DFT results

1. clean (0001) surface of ruthenium, RuO4 adsorbed on a full inhibitor layer of butanal (bound by butanal → C4H7O* + ½ H2; 3.8 per nm²), less one molecule per cell,, A = 1.57 nm² per cell: r2SCAN+rVV10 shortest distance from the molecule's O to the surface's Ru 1.91 angstrom, height of the precursor's Ru relative to the undisturbed layer's topmost non-H atom -1.6 angstrom, net molecular charge in the adsorbed state (Bader partitioning) -1.44 e